First-principles data

Within TM, a two-dimensional crystal of ordered Sn0.625Ge0.375O in Pmm2, no. 25 (number of layers: 1) (remark: doubtful) is found to have an ionisation energy of 4.77 eV. In3Te4 in R-3m, no. 166 was studied in SOGGA, where its DOS within ~0.4 eV of EF equals 0.239 states/eV per atom. Within r²SCAN, a neutral C interstitial (C_i) in Sr3LaPt8 in Cm, no. 8 (36-site supercell) is found to have a DOS within ~0.4 eV of EF of 0.480 states/eV per atom. Within r²SCAN+rVV10+SOC, substitutional Na on the Ta site (Na_Ta) in TaPd in P4/nmm, no. 129 (sublattice concentration 1/16) is found to have a DOS within ~0.4 eV of EF of 0.459 states/eV per atom. Within TM, the (001) facet of Mo2PtPd6 in C2/m, no. 12 (t_film = 11.6 Å) is found to have a calculated band-gap energy of 0.00 eV. Within HSE06, the (010) facet of SrAgVTe3 in P21/m, no. 11 (t_film = 4.2 Å) (remark: doubtful) is found to have a calculated band-gap energy of 1.05 eV. Within TASK, Li2RaSnSe4 in I-42m, no. 121 is found to have an orientationally averaged effective hole mass (harmonic average) of 0.903 mₑ. In the lab, MgTiO3 (geikielite, R-3) shows a band gap of 3.7 eV. Within HSE06, LiNbO3-type MgTiO3 in R3c is found to have a calculated widest gap in the density of states around EF of 5.127 eV and a calculated electronic gap between occupied and empty levels of 5.127 eV.